Calculated properties

| Compound | Space group | System | Theory | Result |
|---|---|---|---|---|
| Al3NPAs | P3m1, #156 | -1.5% [0001] uniaxial strain | PBE+D3 | strain energy 1.828 meV per atom; uniaxial tensile stress (negative in compression) -2.375 GPa |
| SnGeSb2Te5 | Cm, #8 | +2% isotropic strain within the (010) plane | PET-OMat-S (machine-learned potential) | strain energy 4.464 meV per atom; mean biaxial stress (tension positive) 0.970 GPa |